DFT results

Ba3GeAs4 [Pnma] / r2SCAN+rVV10 / ΔE(VB1–VB2): 0.00 eV
14H-SiC [P3m1] / r2SCAN / ΔE(VB1–VB2): 0.00 eV
ZrAu3Zn6 [P21/m] / r2SCAN / ⟨q_Bader⟩(Zr): 1.49 e / ⟨q_Bader⟩(Au): -0.91 e / ⟨q_Bader⟩(Zn): 0.21 e
Ti2Ru5AlB2 [P4/mbm] / r2SCAN / CIE 1976 lightness: 78 / CIELAB a*: 0.00 / CIELAB b*: 0.00 / C* value in CIELAB color space: 0.00